We ran DFT (LDA) on orthorhombic Ni$_5$Al [Cmmm] (uniaxial strain ε = -1.5% along [001]) and found that its net magnetization is 0.20 Bohr magnetons per atom.